First-principles data

Task: estimate the harmonic transition-state theory on rev-vdW-DF2 result for CCCCHO(a) → CCCCO(a) + H(a) on the Mo(110) facet (remark: this method missed its lab check on barriers).
Answer: log10 k$_{f}$(200 °C) in s⁻¹ 1.9, log10 k$_{f}$(300 °C) in s⁻¹ 4.0, log10 k$_{f}$(400 °C) in s⁻¹ 5.4 and log10 k$_{b}$ (s⁻¹ per site, unit coverages) at 300 °C 5.2

Q: What does harmonic transition-state theory on optB88-vdW//rev-vdW-DF2 give for CH$_{3}$C(CH$_{2}$)(CH$_{3}$)NH$_{2}$(a) → CH$_{3}$C(CH)(CH$_{3}$)NH$_{2}$(a) + H(a) on the Ir(111) facet (remark: the same calculation in rev-vdW-DF2 missed its lab check on barriers)?
A: The log10 k$_{f}$(200 °C) in s⁻¹ is 8.9, the log10 k$_{f}$(300 °C) in s⁻¹ is 9.6, the log10 k$_{f}$(400 °C) in s⁻¹ is 10.1 and the log10 k$_{b}$ (s⁻¹ per site, unit coverages) at 300 °C is 7.0.

Q: What does harmonic transition-state theory on rev-vdW-DF2 give for the elementary step NH$_{2}$NH* → NHNH* + H* on β-Mo$_{2}$N(001) (Mo/N termination) (remark: this method missed its lab check on barriers)?
A: The log10 k$_{f}$(200 °C) in s⁻¹ is 6.5, the log10 k$_{f}$(300 °C) in s⁻¹ is 7.7, the log10 k$_{f}$(400 °C) in s⁻¹ is 8.5 and the log10 k$_{b}$ (s⁻¹ per site, unit coverages) at 300 °C is -0.7.

Q: What does harmonic transition-state theory on rev-vdW-DF2 give for the reaction Ti(N(CH3)2)* → Ti(CH3NCH2)* + H* on N/Ti-terminated TiN(100) (remark: this method missed its lab check on barriers; the barrier may be too low, as DFT didn't follow the whole path)?
A: The log10 k$_{f}$(200 °C) in s⁻¹ is 8.0, the log10 k$_{f}$(300 °C) in s⁻¹ is 8.9 and the log10 k$_{f}$(400 °C) in s⁻¹ is 9.5.